Computed values

## Sr$_2$Y$_2$Au$_2$SeS$_5$ (space group Pm)
DFT-HSE06 results
energy of mixing from SrYAuSe3 and SrYAuS3 in the P21/m structure: 17.40 meV/atom